DFT results

crystal & symmetry & method & result \\
\hline
CaMg$_{6}$ZnO$_{8}$ & P4/mmm & r²SCAN & average frequency weighted by the Ca partial VDOS 326 1/cm; average frequency weighted by the Mg partial VDOS 320 1/cm; average frequency weighted by the Zn partial VDOS 166 1/cm; average frequency weighted by the O partial VDOS 411 1/cm \\
RbNH2SO3 & Pbca & r²SCAN & average frequency weighted by the Rb partial VDOS 77 1/cm; average frequency weighted by the N partial VDOS 609 1/cm; average frequency weighted by the H partial VDOS 1735 1/cm; average frequency weighted by the S partial VDOS 658 1/cm; average frequency weighted by the O partial VDOS 482 1/cm \\
TaMnFeGe & F-43m & r²SCAN & average frequency weighted by the Ta partial VDOS 156 1/cm; average frequency weighted by the Mn partial VDOS 271 1/cm; average frequency weighted by the Fe partial VDOS 250 1/cm; average frequency weighted by the Ge partial VDOS 200 1/cm \\
GaAsO4 & I41md & r²SCAN & average frequency weighted by the Ga partial VDOS 249 1/cm; average frequency weighted by the As partial VDOS 296 1/cm; average frequency weighted by the O partial VDOS 513 1/cm \\
CaRuO$_{4}$ & Pbcn & r²SCAN & average frequency weighted by the Ca partial VDOS 198 1/cm; average frequency weighted by the Ru partial VDOS 252 1/cm; average frequency weighted by the O partial VDOS 425 1/cm \\
CrP$_{2}$O$_{8}$ & C2/c & r²SCAN & average phonon frequency 515 1/cm; Debye characteristic temperature from the first moment of the phonon spectrum 989 K; largest frequency gap in the phonon band structure 157 1/cm; zero-point vibrational energy 95.8 meV atom⁻¹; specific isochoric heat capacity c$_{v}$ at T = 298 K 0.713 J/g·K \\
SrAl2Si2 & P-3m1 & r²SCAN & average phonon frequency 233 1/cm; Debye characteristic temperature from the first moment of the phonon spectrum 447 K; largest frequency gap in the phonon band structure 28 1/cm; zero-point vibrational energy 43.4 meV atom⁻¹; specific isochoric heat capacity c$_{v}$ at T = 298 K 0.560 J/g·K \\
Bi$_{3}$InMo$_{2}$O$_{12}$ & C2/c & r²SCAN & average frequency weighted by the Bi partial VDOS 102 1/cm; average frequency weighted by the In partial VDOS 165 1/cm; average frequency weighted by the Mo partial VDOS 281 1/cm; average frequency weighted by the O partial VDOS 407 1/cm \\
ordered AlSb$_{0.5}$As$_{0.5}$ & I$\bar{4}$2d & r2SCAN+rVV10 & average frequency weighted by the Al partial VDOS 290 1/cm; average frequency weighted by the Sb partial VDOS 125 1/cm; average frequency weighted by the As partial VDOS 171 1/cm \\
LaY2In3Te6 & C2/m & r2SCAN+rVV10 & average phonon frequency 88 1/cm; Debye characteristic temperature from the first moment of the phonon spectrum 168 K; largest frequency gap in the phonon band structure 0 1/cm; zero-point vibrational energy 16.3 meV atom⁻¹; specific isochoric heat capacity c$_{v}$ at T = 298 K 0.206 J/g·K \\
Cu$_{2}$As & P4/nmm & r²SCAN & average frequency weighted by the Cu partial VDOS 128 1/cm; average frequency weighted by the As partial VDOS 144 1/cm \\
BaLa$_{2}$S$_{4}$ & I$\bar{4}$2d & r2SCAN+rVV10 & average frequency weighted by the Ba partial VDOS 106 1/cm; average frequency weighted by the La partial VDOS 106 1/cm; average frequency weighted by the S partial VDOS 208 1/cm \\
CuAs$_{2}$O$_{6}$ & C2/m & r²SCAN & average frequency weighted by the Cu partial VDOS 175 1/cm; average frequency weighted by the As partial VDOS 317 1/cm; average frequency weighted by the O partial VDOS 521 1/cm \\
rocksalt LaSb & Fm$\bar{3}$m & r2SCAN+rVV10 & average frequency weighted by the La partial VDOS 103 1/cm; average frequency weighted by the Sb partial VDOS 106 1/cm \\
Hf$_{5}$Te$_{4}$ & I4/m & r²SCAN & average frequency weighted by the Hf partial VDOS 112 1/cm; average frequency weighted by the Te partial VDOS 130 1/cm \\
Ir$_{3}$Si$_{2}$ & P$\bar{3}$m1 & r²SCAN & average frequency weighted by the Ir partial VDOS 144 1/cm; average frequency weighted by the Si partial VDOS 350 1/cm \\